Computed values

crystal; space group; case; functional; remark; typical Cu–Cu nearest-neighbor distance [Å]; typical separation of Cu from its nearest Al neighbour [Å]; typical Al–Al nearest-neighbor distance [Å]
copper dialuminide; I4/mcm; Al lattice sites left vacant at random, concentration 18% on the aluminum sublattice, 11.9 per 100 sites overall; PBEsol; "the lattice partly rebuilt itself on relaxing; a cell changed shape, which a film might not allow"; 2.44; 2.47; 2.69